DFT results

| Formula | Symmetry | Theory | Pb²⁺ ¹S₀ → ³P₁ (A band) absorption energy [eV] |
|---|---|---|---|
| RbBaScSi2O7 | No. 11 | r2SCAN with spin-orbit coupling, ΔSCF scaled to measurement | 5.10 |
| CsBaScGe2O7 | P21/m | r2SCAN with spin-orbit coupling, ΔSCF scaled to measurement | 4.94 |
| KBaScGe2O7 | Cc | r2SCAN with spin-orbit coupling, ΔSCF scaled to measurement | 4.87 |
| BaSrSi2O6 | No. 4 | r2SCAN with spin-orbit coupling, ΔSCF scaled to measurement | 4.90 |